Simulation summary

Task: estimate the r2SCAN on HSE06 geometries result for a Mo dopant on an Al site (Mo_Al) in aluminum nitride (AlN) (charge -1, spin 2, about C1 symmetry, nucleus: Al with 4 N at 1.82 to 1.91 Å, 3.11 Å from the atom with the most spin) (remark: the isotropic part lacks core polarization).
Answer: isotropic hyperfine parameter a for ²⁷Al 6.70 MHz and ²⁷Al anisotropic hyperfine constant b (A∥ = a + 2b) -0.59 MHz